Computed values

rhombohedral MnInAsSe [#160] by HSE06 (remark: not the ground state) → largest local spin magnetic moment μ_spin 4.516 μB
tetragonal V5Zn2Al [#139] by PET-MAD-S 1.6 (machine-learned potential) (remark: without LO-TO splitting) → maximum zone-center phonon frequency (no LO-TO splitting) 407 1/cm
cubic Li9NS3 [#221] by r2SCAN → formation enthalpy -1.22 eV atom⁻¹
orthorhombic Ta9Cu [#65] by PBEsol → near-Fermi-level density of states (DOS, window half-width ≈ 0.2 eV) 1.207 states/eV per atom
hexagonal Zr6SiP2 [#189] by HSE06 → calculated band gap 0.00 eV
tetragonal Sc5Sb4S [#139] by r2SCAN+SOC → near-Fermi-level density of states (DOS, window half-width ≈ 0.2 eV) 0.264 states/eV per atom
RuPd5 [C2/m], -0.8% uniaxial strain along [100] by PBEsol → near-Fermi-level density of states (DOS, window half-width ≈ 0.2 eV) 1.595 states/eV per atom, elastic strain energy 0.686 meV per atom, longitudinal stress in uniaxial tension (+) or compression (−) -1.910 GPa
Si2H2Cl4 [P21/c] by rVV10 (remark: doubtful) → electron effective mass m* 1.77 m₀